- the gas-phase ion-pair formation e⁻ + MoOF → MoF⁺ + O⁻ + e⁻: r2SCAN-D4//ωB97X-D3(BJ) (remark: not checked against measurements) thermodynamic threshold energy at 0 K 13.29 eV
- gas-phase ion-pair formation e⁻ + SiMe3(nPr) → SiMe2(nPr)⁺ + CH3⁻ + e⁻: PBE0-D3(BJ)//ωB97X-D3(BJ) (remark: not checked against measurements) thermodynamic threshold energy at 0 K 9.90 eV
- the gas-phase dissociative ionization e⁻ + SeO2Cl2 → SeO2Cl + Cl⁺ + 2 e⁻: PBE0-D3(BJ)//ωB97X-D3(BJ) (remark: not checked against measurements) thermodynamic threshold energy at 0 K 14.97 eV
- reaction Cu(PH₃)(g) + e⁻ → Cu⁻(g) + PH₃⁺(g) + e⁻: r2SCAN-D4//ωB97X-D3(BJ) (remark: not checked against measurements) thermodynamic threshold energy at 0 K 9.19 eV
- gas-phase ion-pair formation e⁻ + BF3(NHMe2) → BF3⁻ + HNMe2⁺ + e⁻: ωB97M-V//ωB97X-D3(BJ) (remark: not checked against measurements) thermodynamic threshold energy at 0 K 9.96 eV
- Cl⁻ + SiCl(OH)₂⁺ ion-pair channel of gas-phase SiCl₂(OH)₂ under electron impact: r2SCAN-D4//ωB97X-D3(BJ) (remark: not checked against measurements) thermodynamic threshold energy at 0 K 8.50 eV
- gas-phase dissociative electron attachment e⁻ + AlMePh → AlMe + Ph⁻: ωB97M-V//ωB97X-D3(BJ) (remark: not checked against measurements) thermodynamic threshold energy at 0 K 1.08 eV
- gas-phase dissociative ionization e⁻ + Ru(CO)2(PMe3) → Ru(CO)2⁺ + PMe3 + 2 e⁻: ωB97M-V//ωB97X-D3(BJ) (remark: not checked against measurements; far from the other functionals) thermodynamic threshold energy at 0 K 9.04 eV
- gas-phase dissociative ionization e⁻ + B(CH2tBu)Cl2 → B(CH2tBu)Cl + Cl⁺ + 2 e⁻: ωB97M-V//ωB97X-D3(BJ) (remark: not checked against measurements) thermodynamic threshold energy at 0 K 18.21 eV
- F⁻ + SnF₃(CO)⁺ ion-pair channel of gas-phase SnF₄(CO) under electron impact: r2SCAN-D4//ωB97X-D3(BJ) (remark: not checked against measurements) thermodynamic threshold energy at 0 K 10.18 eV
- the gas-phase ion-pair formation e⁻ + OMCTS → C8H23O4Si4⁺ (SMILES [CH2][Si]1(C)O[Si](C)(C)O[Si](C)(C)O[Si](C)(C)O1) (rearranged) + H⁻ + e⁻, parent molecule: octamethylcyclotetrasiloxane: B2GP-PLYP-D3(BJ)//ωB97X-D3(BJ) (remark: not checked against measurements) thermodynamic threshold energy at 0 K 9.03 eV
- the gas-phase ion-pair formation e⁻ + Zn(OH)(hfac) → Zn(hfac)⁺ + OH⁻ + e⁻, hfac: hexafluoroacetylacetonato: B2GP-PLYP-D3(BJ)//ωB97X-D3(BJ) (remark: not checked against measurements) thermodynamic threshold energy at 0 K 10.21 eV
- the gas-phase dissociative electron attachment e⁻ + SF4Br → SF4⁻ + Br: ωB97M-V//ωB97X-D3(BJ) (remark: not checked against measurements; a species has a lower, rearranged form; the neutral has a lower form) thermodynamic threshold energy at 0 K -2.37 eV
- AuI + I⁺ + 2e⁻ channel in the electron ionization of gas-phase AuI₂: CCSD(T)//ωB97X-D3(BJ) (remark: not checked against measurements) thermodynamic threshold energy at 0 K 12.02 eV
- gas-phase electron-impact dissociative ionization SnH₂(NH₃) + e⁻ → NH₃⁺ + SnH₂ + 2e⁻: PBE0-D3(BJ)//ωB97X-D3(BJ) (remark: not checked against measurements) thermodynamic threshold energy at 0 K 10.86 eV
- gas-phase ion-pair formation e⁻ + dioxane → C4H7O2⁺ (SMILES [CH]1COCCO1) + H⁻ + e⁻, parent molecule: 1,4-dioxane: r2SCAN-D4//ωB97X-D3(BJ) (remark: not checked against measurements) thermodynamic threshold energy at 0 K 9.69 eV